At the r2SCAN level, Cr4 Mo5 V1 [P4/mmm] shows a net magnetic moment μ of 0.1 μ_B/atom.
At the r2SCAN+rVV10 level, Ag2 Cl6 Rb1 Tl1 [R3] shows a principal EFG component V_zz at the Rb site of 3.30 ×10²¹ V/m², an EFG asymmetry parameter η at the Rb site of 0.00, an unsigned quadrupole coupling constant (QCC) of Rb of 10.6 MHz, a highest nuclear quadrupole resonance frequency of rubidium of 5.32 MHz, a principal EFG component V_zz at the Tl site of -1.68 ×10²¹ V/m² and an EFG asymmetry parameter η at the Tl site of 0.00.
According to r2SCAN, Bi1 Hf3 Pd12 [P4/mmm] has an average net Bader charge per Hf atom of 1.85 e, an average net Bader charge per Pd atom of -0.51 e and an average net Bader charge per Bi atom of 0.54 e.
At the r2SCAN level, ScNiPdSi3 [I4/mmm] shows an intensity reflection coefficient at 450 nm of 45 %, an intensity reflection coefficient at 550 nm of 50 %, an intensity reflection coefficient at 633 nm of 51 % and an intensity reflection coefficient at 650 nm of 50 %.
According to r2SCAN, CeNi5In [P63/mmc] has an average net Bader charge per Ce atom of 1.42 e, an average net Bader charge per Ni atom of -0.34 e and an average net Bader charge per In atom of 0.26 e.
According to r2SCAN+U, Ba2 Cr2 F11 Fr1 [I4/mmm] has a principal EFG component V_zz at the Cr site of 1.23 ×10²¹ V/m², an EFG asymmetry parameter η at the Cr site of 0.00, an unsigned quadrupole coupling constant (QCC) of Cr of 4.46 MHz and a highest nuclear quadrupole resonance frequency of chromium of 2.23 MHz.
At the r2SCAN+rVV10 level, At6 Ga2 Ge1 [R3] shows a 4s orbital population per Ga atom (occupied states) of 1.2, an occupied Ga 4s band centre relative to the VBM of -6.27 eV, a 4p orbital population per Ga atom (occupied states) of 1.8, an occupied Ga 4p band centre relative to the VBM of -4.19 eV, a 4s orbital population per Ge atom (occupied states) of 2.0 and an occupied Ge 4s band centre relative to the VBM of -7.20 eV.
At the r2SCAN level, Li3 Na1 Nb4 O12 [Im3̄] shows an energy separation ΔE to the next valence band of 0.00 eV.